- OH-terminated amorphous SiO$_2$ (4.1 OH nm⁻²), reaction O-H* + RuCpEt(CO)2 → O-RuEt(CO)2* + CpH (RuCpEt(CO)2 = dicarbonyl(cyclopentadienyl)(ethyl)ruthenium) at a full inhibitor layer of (dimethylamino)trimethylsilane (bound by SiMe3(NMe2) + H* → SiC3H9* + C2H7N; 2.8 per nm²), 1.45 nm² supercell: ωB97M-V//r2SCAN+rVV10 (remark: not checked against measurements; a higher saddle may lie on the way; an unconfirmed saddle; one patch of a glass that a learned potential made; the slab has a lower form) transition-state energy relative to the separated reactants 2.51 eV, reaction barrier from the adsorbed state 3.22 eV, ΔE$_{TS}$, inhibited minus uninhibited surface, each at its best site 1.92 eV
- amorphous Al2O3 with 7.2 OH per nm², reaction O-[C5H15N2Si]* + MoO2Cl2 → O-MoO2Cl* + [C5H15N2Si]Cl at a full inhibitor layer of tris(dimethylamino)(methyl)silane (bound by SiMe(NMe2)3 + H* → SiC5H15N2* + C2H7N; 1.8 per nm²), less one molecule per cell,, 1.11 nm² cell: r2SCAN+rVV10 (remark: not checked against measurements; an unconfirmed saddle; one patch of a glass that a learned potential made; the slab has a lower form) transition-state energy relative to the separated reactants -0.42 eV, reaction barrier from the adsorbed state 1.11 eV
- amorphous HfO2 with 6.7 OH per nm², reaction [C5H7O2]* + HfCp2Cl2 → Cl* + [C5H7O2]Hf(C5H5)2Cl* (HfCp2Cl2 = dichlorobis(cyclopentadienyl)hafnium) at a full inhibitor layer of acetylacetone (enol) (bound by Hacac + OH* → C5H7O2* + H2O; 3.3 per nm²), 1.19 nm² cell: r2SCAN+rVV10 (remark: not checked against measurements; from a constrained structure, not a true saddle; one patch of a glass that a learned potential made) transition-state energy relative to the separated reactants 1.49 eV, reaction barrier from the adsorbed state 2.18 eV
- bare Ru(0001), reaction HfCp(NMe2)3 → Hf(C5H5)(NMe2)2* + NMe2* (HfCp(NMe2)3 = (cyclopentadienyl)tris(dimethylamido)hafnium) at a full inhibitor layer of trimethylamine (bound by NMe3 → C3H8N* + ½ H2; 3.2 per nm²), less one molecule per cell,, 1.57 nm² cell: optB88-vdW//r2SCAN+rVV10 (remark: not checked against measurements; an unconfirmed saddle; the inhibitors move aside, over an unknown barrier) transition-state energy relative to the separated reactants 1.03 eV, reaction barrier from the adsorbed state 2.22 eV, ΔE$_{TS}$, inhibited minus uninhibited surface, each at its best site 2.73 eV
- Si$_{40}$C$_{44}$H$_{60}$ model of a-SiC:H at 42 at% H, reaction Si-H + HCl → Si-Cl + H2 of one molecule with one Si-H bond, 3-bond average, typical sites: r2SCAN+rVV10 (remark: barely checked against measurements; the glass is a bond-switching model; probably about 0.2 eV too low, to judge by coupled cluster on molecules) barrier height ΔE‡ relative to the infinitely separated molecule and glass 1.69 eV, activation barrier ΔE‡ referenced to the molecule's most stable precursor state at the bond 1.57 eV
- bare Co(0001) surface, reaction [C5H14NSi]* + Hf(NMe2)4 → NMe2* + [C5H14NSi]Hf(NMe2)3* (Hf(NMe2)4 = tetrakis(dimethylamido)hafnium) at a full inhibitor layer of (dimethylamino)trimethylsilane (bound by SiMe3(NMe2) → SiC5H14N* + ½ H2; 2.0 per nm²), less one molecule per cell,, 1.47 nm² supercell: optB88-vdW//r2SCAN+rVV10 (remark: not checked against measurements; a structure isn't fully relaxed; from a constrained structure, not a true saddle) transition-state energy relative to the separated reactants 0.63 eV, reaction barrier from the adsorbed state 2.00 eV
- disordered RuO$_2$/Ru(0001) with 3.8 OH nm⁻², a stand-in for ruthenium's native oxide, reaction O-[C3H9Si]* + Ru(EtCp)2 → O-Ru(EtCp)* + [C3H9Si]EtCp (Ru(EtCp)2 = bis(ethylcyclopentadienyl)ruthenium) at a full inhibitor layer of (dimethylamino)trimethylsilane (bound by SiMe3(NMe2) + H* → SiC3H9* + C2H7N; 2.5 per nm²), 1.57 nm² supercell: optB88-vdW//r2SCAN+rVV10 (remark: not checked against measurements; from a constrained structure, not a true saddle; its electronic state is in doubt; one patch of a glass that a learned potential made) transition-state energy relative to the separated reactants 3.45 eV, reaction barrier from the adsorbed state 4.39 eV
- OH-terminated amorphous Ta$_2$O$_5$ (4.7 OH nm⁻²), reaction [C6H6N]* + Ru(tmm)(CO)3 → [C6H6N]Ru(tmm)(CO)2* + CO (Ru(tmm)(CO)3 = tricarbonyl(trimethylenemethane)ruthenium) at a full inhibitor layer of aniline (bound by aniline + OH* → C6H6N* + H2O; 3.9 per nm²), less one molecule per cell,, 1.27 nm² supercell: ωB97M-V//r2SCAN+rVV10 (remark: not checked against measurements; from a constrained structure, not a true saddle; one patch of a glass that a learned potential made; the slab has a lower form) transition-state energy relative to the separated reactants 1.53 eV, reaction barrier from the adsorbed state 2.26 eV